First-principles data

SnVS$_4$ (P$\bar{3}$m1, no. 164) / r2SCAN+rVV10 (remark: doubtful: it includes the strain energy of another functional's geometry) / formation energy: -0.6 eV/atom
LiBiZr$_2$S$_6$ (Pmm2, no. 25) / MACE-MPA-0+D3(BJ) (machine-learned potential) / formation energy: -1.1 eV/atom
hcp Y (P63/mmc) / MACE-MPA-0 (machine-learned potential) / lowest optical phonon frequency at Γ (imaginary shown as negative): 89.83 cm⁻¹
zirconium silicon telluride (P4/nmm, no. 129), uniaxial [110] strain of -3% / DFT (LDA) (remark: doubtful) / strain energy: 12.50 meV/atom